Calculated properties

| formula | system | functional | remark | result |
|---|---|---|---|---|
| Mn(NH2OH)2(H2O)4²⁺ (aq) | octahedral, sextet, ligand bound by 1 O on N and 1 amine N, protonated at O on N and amine N; ligand, in any protonation state: hydroxylamine | B3LYP-D4/C-PCM with no outer waters | - | d(O–H) of the most positively charged hydrogen 0.971 Å; zero point energy E_ZP 479.5 kJ mol⁻¹; CN(Mn) 6 |
| [ZrCl3(OH)(H2O)2]⁰(aq) | distorted octahedral, S = 0 | B3LYP-D4/C-PCM with no outer waters | - | d(O–H) of the most positively charged hydrogen 0.972 Å; zero point energy E_ZP 166.8 kJ mol⁻¹; CN(Zr) 6 |
| [PO3(OH)]²⁻(aq) | tetrahedral shape, 2S + 1 = 1 | B3LYP-D4/C-PCM with no outer waters | - | d(O–H) of the most positively charged hydrogen 0.970 Å; zero point energy E_ZP 65.9 kJ mol⁻¹; CN(P) 4 |
| [Ce(C5H7O2)(OH)(H2O)5]+ (solvent: water) | dodecahedral, doublet, ligand bound by 2 carbonyl O; ligand, in any protonation state: acetylacetonate | B3LYP-D4/C-PCM with no outer waters | - | d(O–H) of the most positively charged hydrogen 0.970 Å; zero point energy E_ZP 627.1 kJ mol⁻¹; CN(Ce) 8 |
| H2PO4⁻(aq) | singlet, protonated at phosphoryl O ×2; ligand, in any protonation state: phosphate | B3LYP-D4/C-PCM with no outer waters | - | d(O–H) of the most positively charged hydrogen 0.972 Å; zero point energy E_ZP 95.9 kJ mol⁻¹ |
| Co(C4H13N3)(H2O)3²⁺ (aq) | octahedral, quartet, ligand bound by 3 amine N; ligand, in any protonation state: diethylenetriamine | B3LYP-D4/C-PCM with no outer waters | - | d(O–H) of the most positively charged hydrogen 0.971 Å; zero point energy E_ZP 694.5 kJ mol⁻¹; CN(Co) 6 |
| aqueous [NbOCl(OH)2(H2O)2] | distorted octahedral, singlet | B3LYP-D4/C-PCM with no outer waters | - | d(O–H) of the most positively charged hydrogen 0.972 Å; zero point energy E_ZP 204.8 kJ mol⁻¹; CN(Nb) 6 |
| [Mn(C6H4N3)(H2O)5]+ (solvent: water) | octahedral, sextet, ligand bound by 1 ring N; ligand, in any protonation state: benzotriazole | B3LYP-D4/C-PCM with no outer waters | a structure keeps a stray imaginary mode | d(O–H) of the most positively charged hydrogen 0.971 Å; zero point energy E_ZP 567.6 kJ mol⁻¹; CN(Mn) 6 |
| [Cd(C2H3O2)(H2O)6]+ (solvent: water) | pentagonal bipyramidal, singlet, ligand bound by 1 carboxyl O; ligand, in any protonation state: acetate | B3LYP-D4/C-PCM with no outer waters | - | d(O–H) of the most positively charged hydrogen 0.972 Å; zero point energy E_ZP 512.4 kJ mol⁻¹; CN(Cd) 7 |
| [In(C3H4N2)(H2O)5]3+ (solvent: water) | octahedral, singlet, ligand bound by 1 ring N, protonated at ring N; ligand, in any protonation state: pyrazole | B3LYP-D4/C-PCM with no outer waters | a structure keeps a stray imaginary mode | d(O–H) of the most positively charged hydrogen 0.974 Å; zero point energy E_ZP 517.9 kJ mol⁻¹; CN(In) 6 |
| [FeF(OH)(H2O)4]⁰(aq) | octahedral environment, total spin 2 | B3LYP-D4/C-PCM with no outer waters | - | d(O–H) of the most positively charged hydrogen 0.970 Å; zero point energy E_ZP 282.4 kJ mol⁻¹; CN(Fe) 6 |
| [In(C3H5NO2S)(H2O)4]+ (solvent: water) | distorted octahedral, singlet, ligand bound by 1 amine N and 1 thiol S; ligand, in any protonation state: L-cysteinate | B3LYP-D4/C-PCM with no outer waters | - | d(O–H) of the most positively charged hydrogen 0.973 Å; zero point energy E_ZP 494.3 kJ mol⁻¹; CN(In) 6 |
| [Ru(C2H6O2)(H2O)4]3+ (solvent: water) | octahedral, doublet, ligand bound by 2 alcohol OH, protonated at coordinated alcohol O ×2; ligand, in any protonation state: ethylene glycol | B3LYP-D4/C-PCM with no outer waters | - | d(O–H) of the most positively charged hydrogen 0.975 Å; zero point energy E_ZP 507.1 kJ mol⁻¹; CN(Ru) 6 |
| aqueous [Hf(HO2)(OH)(H2O)5]²⁺ | distorted dodecahedral, singlet, ligand bound by 1 O and 1 OH, protonated at coordinated O; ligand, in any protonation state: peroxide | B3LYP-D4/C-PCM with no outer waters | - | d(O–H) of the most positively charged hydrogen 0.972 Å; zero point energy E_ZP 399.7 kJ mol⁻¹; CN(Hf) 8 |
| [Ni(OH)2(H2O)4]+ (solvent: water) | S = 1/2 state in an octahedral environment | B3LYP-D4/C-PCM with no outer waters | - | d(O–H) of the most positively charged hydrogen 0.973 Å; zero point energy E_ZP 333.5 kJ mol⁻¹; CN(Ni) 6 |
| aqueous [Fe(C2H6O7P2)(OH)(H2O)3] | octahedral, sextet, ligand bound by 2 phosphoryl O, protonated at alcohol O and phosphoryl O ×2; ligand, in any protonation state: 1-hydroxyethane-1,1-diphosphonate | B3LYP-D4/C-PCM with no outer waters | - | d(O–H) of the most positively charged hydrogen 0.974 Å; zero point energy E_ZP 515.9 kJ mol⁻¹; CN(Fe) 6 |